Computed values

AuPTeI (space group Pmc21) by DFT (PBEsol) => volume 26.8 Å³/atom
SnGeCSi5 (space group Amm2) by DFT (PBEsol) => formation energy 0.36 eV/atom
ordered In0.2Ga0.8P0.6As0.4 (space group Cm), (010) surface, film thickness 7.9 Å by DFT (PBEsol) => mean distance to the nearest neighbour 2.375 Å, distance between the film's outermost nuclei 6.812 Å, shortest distance between two atoms 2.321 Å
InGaAlN3 (space group P2_1) by SevenNet-l3i5 (machine-learned potential) => lowest optical phonon at the zone centre (negative if imaginary) 116.5 cm⁻¹
Hf2ZrS3 (space group R32) by MACE-MPA-0 (machine-learned potential) => formation energy -1.49 eV/atom
InSb3Se4S2, free-standing 2D crystal by PET-OMAD-S (machine-learned potential) => formation energy -0.32 eV/atom
chalcopyrite AgInSe2, Zn-for-Ag substitution (Zn_Ag), on 1 of 8 sublattice sites by PBE+D3(BJ) => calculated gap between filled and empty levels 0.000 eV
ZnSiSb2 (space group R3m), (11-20) surface, film thickness 8.5 Å by PET-OMAD-S (machine-learned potential) => surface energy 0.50 J/m2
Fe2CoPd (space group P4/mmm), (110) surface, film thickness 3.9 Å by DFT (PBE) => mean distance to the nearest neighbour 2.408 Å, distance between the film's outermost nuclei 1.952 Å, shortest distance between two atoms 2.329 Å
ordered Si0.5Ge0.25Sn0.25 (space group P3m1), (11-20) surface, 8.2-Å-thick slab passivated with hydrogen by r2SCAN meta-GGA => electron affinity 3.21 eV
OsO3 (space group Pm-3m), Cl-for-O substitution (Cl_O), on 1 of 24 sublattice sites by DFT-LDA (remark: doubtful: it includes the strain energy of another functional's geometry) => substitution energy 1.99 eV
Sn14GeC (space group F-43m) by DFT (PBE) => volume 32.9 Å³/atom